First-principles data

DFT-r2SCAN gives orthorhombic Br<sub>5</sub>ClCs<sub>2</sub>V<sub>2</sub> (Amm2) (remark: not the ground state) a largest local magnetic moment (spin contribution) of 2.623 μB.